DFT results

According to r2SCAN+rVV10, without spin-orbit coupling, at 300 K, ScInS3 in I41/amd, No. 141 has an electron density-of-states effective mass of 0.99 m_0 and a hole DOS mass of 5.65 m_0.
At the r2SCAN+rVV10 level, O3-NaCoO2 in R-3m shows an electron density-of-states effective mass of 4.32 m_0, a hole DOS mass of 13.30 m_0, a minimum energy separation to the next conduction band for states near the CBM of 0.68 eV, a minimum directional electron effective mass of 1.13 m_0, an electron effective mass in the heaviest direction of 1.88 m_0 and an energy of the lowest opposite-spin conduction state above the conduction band minimum of 0.00 eV.
According to r2SCAN+rVV10, without spin-orbit coupling, at 300 K, AgAlTeS in Cc, No. 9 has an electron density-of-states effective mass of 0.18 m_0 and a hole DOS mass of 0.85 m_0.
At the a calculation of effective masses (r2SCAN on HSE06's structure, without spin-orbit coupling) level, MgZn2Se3 in Cc, No. 9 shows an electron density-of-states effective mass of 0.16 m_0, a hole DOS mass of 2.17 m_0, a mean hole effective mass m_h* of 0.86 m_0, a minimum energy separation to the next conduction band for states near the CBM of 1.17 eV, a minimum directional electron effective mass of 0.16 m_0 and an electron effective mass in the heaviest direction of 0.17 m_0.